Simulation summary

formula  space group  case  method  remark  critical defect concentration for a 10% drop in κL at 300 K [per cm³]  critical defect concentration for a 50% drop in κL at 300 K [per cm³]
indium gallium zinc oxide (ZnInGaO4)  R3m, #160  B_In defect, ordered supercell, q = +3, 1 unpaired electron, off-site B, no phonon–carrier scattering, direction-averaged  r²SCAN + T-matrix and Boltzmann transport  this method missed its lab check on dopants that give free carriers; the defect's scattering is probably a little low; leaves out scattering by the defect's spin or reorientation; the real, disordered material conducts heat much less well  1.2e+19  1.9e+20